{"compound": "Sr3AgIn", "space_group": "Cmcm", "method": "r2SCAN meta-GGA", "CIE 1976 lightness": 77, "a* coordinate in CIELAB color space": 12, "b* value": 6, "C* value in CIELAB color space": 14}